First-principles data

formula & symmetry & functional & remark & result \\
\hline
Ba$_{6}$S$_{3}$Se$_{2}$Te & C2/m & r2SCAN+rVV10 & - & elastic constant (C11) 90.6 GPa; elastic constant (C12) 15.9 GPa; elastic constant (C13) 17.6 GPa; elastic constant (C22) 71.5 GPa; elastic constant (C23) 37.5 GPa; elastic constant (C33) 69.3 GPa \\
ordered InTe$_{0.75}$Se$_{0.25}$ & Pmn2$_{1}$ & r2SCAN+rVV10 & elastically unstable & elastic constant (C11) 44.9 GPa; elastic constant (C12) 9.1 GPa; elastic constant (C13) 2.4 GPa; elastic constant (C22) 14.8 GPa; elastic constant (C23) -2.3 GPa; elastic constant (C33) 36.7 GPa \\
CuMg$_{30}$MnO$_{32}$ & P4/mmm & r2SCAN+U & - & elastic constant (C11) 273 GPa; elastic constant (C12) 127 GPa; elastic constant (C13) 96.4 GPa; elastic constant (C33) 318 GPa; elastic constant (C44) 151 GPa; elastic constant (C66) 147 GPa \\
CuLa$_{2}$Pd & P2$_{1}$/m & r²SCAN & - & elastic constant (C44) 11.1 GPa; elastic constant (C55) 7.9 GPa; elastic constant (C66) 16.8 GPa; elastic constant (C15) -0.2 GPa; elastic constant (C25) 4.2 GPa; elastic constant (C35) -1.7 GPa \\
K$_{2}$C$_{2}$O$_{4}$·H$_{2}$O & C2/c & r²SCAN & - & elastic constant (C44) 12.8 GPa; elastic constant (C55) 14.7 GPa; elastic constant (C66) 16.6 GPa; elastic constant (C15) -3.9 GPa; elastic constant (C25) -8.4 GPa; elastic constant (C35) -5.1 GPa \\
AgSSeY & P2$_{1}$ & r²SCAN & - & elastic constant (C46) 0.1 GPa \\
Lu6Ge4O17 & P2/c & r²SCAN & - & elastic constant (C46) 8.7 GPa \\
Al$_{3}$NiPt$_{4}$Y$_{2}$ & P-4m2 & r²SCAN & - & elastic constant (C11) 179 GPa; elastic constant (C12) 132 GPa; elastic constant (C13) 120 GPa; elastic constant (C33) 196 GPa; elastic constant (C44) 41.8 GPa; elastic constant (C66) 69.6 GPa \\
Cr$_{3}$RhS$_{6}$ & R-3 & r²SCAN & - & elastic constant (C11) 150 GPa; elastic constant (C12) 41.0 GPa; elastic constant (C13) 54.8 GPa; elastic constant (C33) 140 GPa; elastic constant (C44) 67.7 GPa; elastic constant (C14) -4.2 GPa \\
Fe$_{2}$Pt$_{2}$Rh & C2/m & r²SCAN & - & elastic constant (C46) -1.7 GPa \\
Rh$_{4}$VZn$_{3}$ & R-3m & r²SCAN & - & elastic constant (C11) 337 GPa; elastic constant (C12) 160 GPa; elastic constant (C13) 139 GPa; elastic constant (C33) 362 GPa; elastic constant (C44) 73.1 GPa; elastic constant (C14) -23.6 GPa \\
BiO$_{3}$Pd & P2$_{1}$/m & r²SCAN & - & elastic constant (C44) 67.5 GPa; elastic constant (C55) 40.8 GPa; elastic constant (C66) 49.0 GPa; elastic constant (C15) 23.5 GPa; elastic constant (C25) -5.3 GPa; elastic constant (C35) 23.7 GPa \\
F$_{10}$NbSb & P-1 & r2SCAN+rVV10 & - & elastic constant (C11) 31.4 GPa; elastic constant (C12) 9.2 GPa; elastic constant (C13) 10.0 GPa; elastic constant (C22) 24.4 GPa; elastic constant (C23) 9.1 GPa; elastic constant (C33) 25.5 GPa \\
BaCaSb & P4/nmm & r2SCAN+rVV10 & - & elastic constant (C11) 57.6 GPa; elastic constant (C12) 20.5 GPa; elastic constant (C13) 14.5 GPa; elastic constant (C33) 61.0 GPa; elastic constant (C44) 14.0 GPa; elastic constant (C66) 32.6 GPa \\
ordered CuTe$_{0.5}$S$_{1.5}$ & Cc & r²SCAN & - & elastic constant (C46) -9.3 GPa \\
Co$_{2}$Ni$_{2}$Pt & C2/m & r²SCAN & - & elastic constant (C46) -20.6 GPa \\